| compound | system | method | remark | result |
|---|---|---|---|---|
| reaction Ru(cod)(CO)3* → Ru(CO)3* + cod* on Ru(0001) precovered with 7.5 CO per nm² | 1.59 nm² cell, cod: 1,5-cyclooctadiene | harmonic transition-state theory on optB88-vdW//rev-vdW-DF2 | the same calculation in rev-vdW-DF2 missed its lab check on clean surfaces' barriers; only an estimate, as no saddle converged; may be too fast, as any rise to the separated fragments isn't counted | common logarithm of the reaction probability per surface collision from the gas phase at 300 °C, layer blocking not included -0.7 |
| MoO2I2* dissociation to MoO2I* + I* on Si/Mo(321) with 5.4 Si atoms/nm² | cell cross-section 1.11 nm^2 | harmonic transition-state theory on rev-vdW-DF2 | this method missed its lab check on clean surfaces' barriers; may be too fast, as any rise to the separated fragments isn't counted | log10 of the reaction probability per incident gas molecule at 300 °C 0.0 |